Computed values

We ran PBEsol on Co substituting for Ni (next to 3 Fe and 9 Ni) in FeNi4 in R-3m (1 in 28) and found that its electronic density of states near the Fermi level (within about 0.4 eV) is 1.309 states/eV per atom, its spin polarisation of the electronic states near the Fermi level is -49.34 %, its M<sub>tot</sub> per cell is 35.36 Bohr magnetons and its largest atomic spin magnetic moment is 2.408 Bohr magnetons.

When a two-dimensional structure of STeW in Imm2 (1 layer) is calculated with optB88-vdW, the E<sub>vac</sub> − E<sub>CBM</sub> is 3.8 eV.

When Pd<sub>11</sub>V in Cmmm is calculated with PBEsol, the B<sub>0</sub> is 210 GPa.

We ran MGGAC on a (11-20)-oriented surface of AsCuSr in P6<sub>3</sub>/mmc (8.4 Å film) and found that its E<sub>vac</sub> − E<sub>CBM</sub> is 2.4 eV.

We ran SevenNet-0 (machine-learned potential) on a neutral Cu interstitial in In5GaP2Sb4 in Cm (24-atom cell, from the pure elements) and found that its formation enthalpy is 0.7 eV.

We ran PET-OMAD-S (machine-learned potential) on a (110)-oriented surface of GaIr<sub>2</sub>Ti<sub>8</sub> in C2/m (8.2 Å film) and found that its specific surface energy is 2.1 J/m².

When a (110)-oriented surface of Ba<sub>3</sub>LaO<sub>4</sub> in Pmn2<sub>1</sub> (11.5 Å film) is calculated with PBEsol, the work function is 2.1 eV.

When C<sub>N</sub> (next to 5 Sc and 1 Ti) in N<sub>4</sub>Sc<sub>3</sub>Ti in Cmmm (1 in 16) is calculated with r2SCAN, the cell length a is 6.279 angstrom, the lattice parameter b is 8.845 angstrom, the lattice parameter c is 3.131 angstrom, the average distance from the dopant site to its 6 nearest neighbors is 2.213 angstrom and the relative variation of the volume per atom is 0.742 %.

When MgRuO4 in P21/c is calculated with r2SCAN, the electronic density of states near the Fermi level (within about 0.4 eV) is 0.642 states/eV per atom.

We ran vdW-DF2 on Ag<sub>4</sub>Au<sub>3</sub>In<sub>5</sub> in Cm and found that its electronic density of states near the Fermi level (within about 0.4 eV) is 0.285 states/eV per atom.

When neutral Ru<sub>Pt</sub> (site 2 of 5) in PdPt<sub>14</sub>Ru in P4/mmm (32-atom cell, from the pure elements) is calculated with HSE06 (remark: doubtful: it includes the strain energy of another functional's geometry), the formation enthalpy is 0.6 eV.

We ran HSE06 on O<sub>N</sub> (site 3 of 3) in Hf<sub>5</sub>N<sub>6</sub>Nb in P-6m2 (1 in 24) and found that its electronic density of states near the Fermi level (within about 0.4 eV) is 0.205 states/eV per atom.

We ran PBEsol on neutral V<sub>Cu</sub> (next to 8 Cu and 4 Pd) in Cu<sub>6</sub>PdRh in P4/mmm (32-atom cell) and found that its electronic density of states near the Fermi level (within about 0.4 eV) is 0.709 states/eV per atom.

We ran r2SCAN on neutral V<sub>Bi</sub> in BiGa<sub>2</sub>Sn<sub>2</sub> in I4/mmm (25-atom cell, from the pure elements) and found that its formation enthalpy is -0.3 eV.

When BiSbSeTe<sub>2</sub> in Cm is calculated with LDA, the hole effective mass m<sub>h</sub>* harmonically averaged over directions is 0.334 m₀.

When a (11-20)-oriented surface of CGaZr<sub>2</sub> in R-3m (4.9 Å film) is calculated with LDA, the theoretical band-gap energy is 0.0 eV.

We ran HSE06 on neutral S<sub>i</sub> in CdCu<sub>2</sub>GeS<sub>2</sub>Te<sub>2</sub> in Fmm2 (32-atom cell) and found that its theoretical maximum gap around the Fermi energy is 0.857 eV and its theoretical energy separation between the highest filled and lowest empty states is 0.857 eV.

When a (100)-oriented surface of GaMgPd<sub>2</sub>Sr in I-4m2 (8.4 Å film) is calculated with HISS+SOC, the theoretical band-gap energy is 0.0 eV.

When the (110) surface of Tl3In2I5 in C2/m (9.2 Å film) is calculated with LDA, the E<sub>vac</sub> − E<sub>CBM</sub> is 3.3 eV.

When a (110)-oriented surface of In<sub>5</sub>Sc<sub>4</sub>Ti in P4/mmm (8.8 Å film) is calculated with PBEsol (remark: doubtful: two programs disagree under PBEsol), the net magnetization is 0.0 Bohr magnetons per atom.

When a (100)-oriented surface of Ag<sub>2</sub>Cu<sub>7</sub> in C2/m (15.6 Å film) is calculated with HSE06, the work function is 4.3 eV.

When Au<sub>2</sub>CuIn<sub>2</sub>Sn in P-4m2 is calculated with BEEF-vdW, the electronic density of states near the Fermi level (within about 0.4 eV) is 0.370 states/eV per atom.

When W<sub>Ta</sub> in C<sub>5</sub>Si<sub>3</sub>TaTi in P3m1 (1 in 4) is calculated with PET-OMAD-S (machine-learned potential), the substitutional energy is 1.0 eV.

We ran r2SCAN on a (110)-oriented surface of Ag<sub>4</sub>Ge<sub>2</sub>La<sub>3</sub>Sn<sub>2</sub> in C2/m (19.4 Å film) and found that its work function is 3.5 eV.

We ran HSE12 on the (110) surface of WCr in Pm-3m (8.5 Å film) and found that its theoretical band-gap energy is 0.0 eV.

We ran SevenNet-0+D3(BJ) (machine-learned potential) on Bi<sub>2</sub>Se<sub>2</sub>Te in Cm and found that its E<sub>form</sub> is -0.4 eV/atom. As measured, Bi2Se2Te (R-3m) has a formation enthalpy of -128 kJ/mol.

We ran HISS+SOC on the (010) surface of Ga2AlAs3 in Cc (3.5 Å film) (remark: doubtful: it includes the strain energy of another functional's geometry) and found that its specific surface energy is 0.6 J/m².

When neutral V<sub>Y</sub> in CuS<sub>3</sub>SrY in Cmcm (36-atom cell) is calculated with r2SCAN+D3(BJ)-ATM, the theoretical maximum gap around the Fermi energy is 1.725 eV and the theoretical energy separation between the highest filled and lowest empty states is 0.000 eV.

When the (110) surface of Ru5GeSi4 in P4/mmm (8.3 Å film) is calculated with AM05 (remark: doubtful: it includes the strain energy of another functional's geometry), the specific surface energy is 2.0 J/m².

When Ni<sub>Al</sub> in calcium titanate-type magnesium aluminum oxide (1 in 20) is calculated with HSE06, the cell length a is 2.778 angstrom, the lattice parameter b is 9.171 angstrom, the lattice parameter c is 9.344 angstrom, the average distance from the dopant site to its 6 nearest neighbors is 1.951 angstrom and the relative variation of the volume per atom is 0.180 %.

We ran PBEsol on a neutral Te vacancy (site 1 of 2) in La4InTe3 in I4/mmm (32-atom cell, from the pure elements) and found that its formation enthalpy is 4.3 eV.

We ran PBEsol+DMFT on Nb<sub>4</sub>O<sub>5</sub> in P4<sub>2</sub>/nmc and found that its maximum dynamically screened moment of a d shell in the paramagnetic state is 0.090 Bohr magnetons and its largest instantaneous d-shell moment m<sub>inst</sub> is 1.577 Bohr magnetons.